Simulation summary

We ran DFT-LDA on tetragonal Ba2GeO4 in I4/mmm (on the lattice of Ba2SnO4) and found that its theoretical band gap is 1.9 eV.